With DFT-HSE06, we obtain for a Si atom (bonded to 1 H at 1.47 Å, 2 O at 1.62 to 1.76 Å and 1 Si at 2.31 Å; bonded to the added H; 0.2 Å into the Si from the interface) at interstitial H (charge +1; 0.5 Å into the amorphous SiO2 from the interface) in a stack of SiO2 on Si(001) (model 3) (remark: one small model of the interface; includes a wider rearrangement of the stack) a net charge on Si from ground-state IAO population analysis of 1.08 e.
With DFT-HSE06, we obtain for a Si atom (bonded to 1 H at 1.48 Å and 3 C at 1.84 to 1.88 Å; bonded to the added H; 0.9 Å into the 4H-SiC from the interface at the Si face (0001) of 4H-SiC) at interstitial H (charge +1; 0.6 Å into the amorphous SiO2 from the interface at the Si face (0001) of 4H-SiC) in a stack of SiO2 on the polar faces of 4H-SiC (remark: one small model of the interface) a net charge on Si from ground-state IAO population analysis of 0.97 e.